Simulation summary

When a surface Hf atom (bonded to 6 O; 0.9 Å below the adsorbate-free surface's top heavy atom) beside reacted HCl (split into Cl (on Hf) and H (on O)) on bare monoclinic-phase HfO2 (001) substrate (adsorbed at an areal density of 0.95/nm²) is calculated with PBEsol ΔSCF on r2SCAN+rVV10 geometries (remark: its lab check passed, but had no case like this; the surface is metastable, as it has a lower form; other products may be lower; less sure for a transition metal in a compound), the core-level Hf 4f7/2 binding-energy shift (relative to the substrate's own line) is 0.06 eV.
We ran r2SCAN ΔSCF on r2SCAN+rVV10 geometries on a Hf atom (in C10H12HfLaO3; bonded to 3 O, and to 2 O of the surface) of the adsorbed product of the step Hf-O-H* + LaCp3 → Hf-O-La(C5H5)2* + CpH (earlier: HfCl4 binds at O-H and loses Cl as HCl, then H2O replaces the grafted group's Cl with OH, releasing HCl (three times)) on α-cristobalite SiO2(101) surface with 4.9 single silanol groups per nm² (adsorbed at an areal density of 0.61/nm²) (remark: not checked against measurements; the product may have lower forms; less sure, as electrons probably drifted into a level that the hole pulls down; less sure for a transition metal in a compound) and found that its core-level Hf 4f7/2 binding-energy shift (relative to Hf bonded to 4 Cl in gaseous HfCl4) is -1.79 eV and its final-state (screening) part of the Hf 4f7/2 shift (relative to Hf bonded to 4 Cl in gaseous HfCl4) is -0.45 eV.